First-principles data

Within r2SCAN meta-GGA, Ba1 Cd1 Sn1 in No. 194 is found to have a density of 5.92 g/cc, an atomization energy per atom of 2.79 eV/atom and a total density of states (TDOS) at EF of 0.067 per eV per atom.
HgAu2SiSe4 in I222 was studied in r2SCAN+rVV10, where its density equals 7.80 g/cc and its atomization energy per atom equals 3.22 eV/atom.
Within r2SCAN+rVV10, ordered Cs0.5Li0.5LuSe2 in No. 166 is found to have a density of 6.42 g/cc, an energy relative to the most stable decomposition products of 9 meV atom⁻¹ and an atomization energy per atom of 4.73 eV/atom.
K2AgNiF6 in P4/mbm was studied in r2SCAN+U, where its density equals 4.16 g/cc.
full-Heusler Co2FeAl was studied in DFT (PBE), where its density equals 7.20 g/cc, its energy relative to the most stable decomposition products equals -29 meV atom⁻¹, its atomization energy per atom equals 4.95 eV/atom and its total density of states (TDOS) at EF equals 0.24 per eV per atom.
Ba3 F1 Sc1 Se4 in No. 140 was studied in r2SCAN meta-GGA, where its density equals 4.88 g/cc and its atomization energy per atom equals 4.79 eV/atom.
Within r2SCAN meta-GGA, Ag2 Li1 O4 V1 in No. 82 is found to have a density of 5.34 g/cc, an energy relative to the most stable decomposition products of 10 meV atom⁻¹ and an atomization energy per atom of 4.60 eV/atom.
Within r2SCAN+rVV10, Br1 S1 Ti1 in No. 59 is found to have a density of 4.11 g/cc and a total density of states (TDOS) at EF of 0.38 per eV per atom.
SrPtBi in Pnma was studied in r2SCAN meta-GGA, where its density equals 10.44 g/cc, its energy relative to the most stable decomposition products equals -32 meV atom⁻¹, its atomization energy per atom equals 4.12 eV/atom and its total density of states (TDOS) at EF equals 0.50 per eV per atom.
CeCoZn in Pnma was studied in r2SCAN meta-GGA, where its density equals 8.43 g/cc, its energy relative to the most stable decomposition products equals 13 meV atom⁻¹, its atomization energy per atom equals 3.57 eV/atom and its total density of states (TDOS) at EF equals 0.81 per eV per atom.
B4 H4 S6 in No. 1 was studied in r2SCAN+D4, where its density equals 1.60 g/cc and its energy relative to the most stable decomposition products equals 73 meV atom⁻¹.
O4 Rb2 U1 in No. 139 was studied in r2SCAN+rVV10, where its density equals 6.02 g/cc, its energy relative to the most stable decomposition products equals -97 meV atom⁻¹ and its atomization energy per atom equals 5.60 eV/atom.
Within r2SCAN meta-GGA, ThCo4Ni4BeSi4 in I4/mcm is found to have a density of 8.22 g/cc, an energy relative to the most stable decomposition products of 16 meV atom⁻¹, an atomization energy per atom of 5.26 eV/atom and a total density of states (TDOS) at EF of 0.48 per eV per atom.
B1 La1 Li2 O4 in No. 121 was studied in r2SCAN meta-GGA, where its density equals 4.77 g/cc, its energy relative to the most stable decomposition products equals 89 meV atom⁻¹ and its atomization energy per atom equals 5.87 eV/atom.
Cl6 In1 Tl3 in No. 225 was studied in r2SCAN+rVV10, where its density equals 4.91 g/cc, its energy relative to the most stable decomposition products equals 112 meV atom⁻¹ and its atomization energy per atom equals 3.00 eV/atom.
Within r2SCAN meta-GGA, Be1 In2 S4 in No. 82 is found to have a density of 3.90 g/cc, an energy relative to the most stable decomposition products of 36 meV atom⁻¹ and an atomization energy per atom of 3.78 eV/atom.
Within r2SCAN meta-GGA, Fe3GeTe2 in P63/mmc is found to have a density of 6.77 g/cc, an energy relative to the most stable decomposition products of 33 meV atom⁻¹, an atomization energy per atom of 3.81 eV/atom and a total density of states (TDOS) at EF of 0.42 per eV per atom. When it is measured, the density is 7.3 g/cm³ (hexagonal, calculated from X-ray cell).
Within r2SCAN+rVV10, Eu2H3S3Cl in Pm is found to have a density of 3.94 g/cc and an atomization energy per atom of 3.81 eV/atom.
Rb2K7Cl11 in P-1 was studied in r2SCAN+rVV10, where its density equals 2.19 g/cc, its energy relative to the most stable decomposition products equals 29 meV atom⁻¹ and its atomization energy per atom equals 3.19 eV/atom.
CoMnFeTaO6 in P1 was studied in r2SCAN meta-GGA, where its density equals 6.83 g/cc and its atomization energy per atom equals 5.87 eV/atom.
Within r2SCAN meta-GGA, IrAsP in P21/c is found to have a density of 10.07 g/cc and an atomization energy per atom of 5.10 eV/atom.
As1 Ca1 Ru2 Si1 in No. 123 was studied in r2SCAN+rVV10, where its density equals 6.62 g/cc, its energy relative to the most stable decomposition products equals 40 meV atom⁻¹, its atomization energy per atom equals 5.46 eV/atom and its total density of states (TDOS) at EF equals 0.42 per eV per atom.
Pt1 S1 Te1 in No. 194 was studied in r2SCAN+rVV10, where its density equals 7.73 g/cc, its energy relative to the most stable decomposition products equals 141 meV atom⁻¹ and its atomization energy per atom equals 4.19 eV/atom.
Cu1 Ni1 O2 in No. 12 was studied in r2SCAN meta-GGA, where its density equals 6.72 g/cc, its energy relative to the most stable decomposition products equals 21 meV atom⁻¹ and its atomization energy per atom equals 4.51 eV/atom.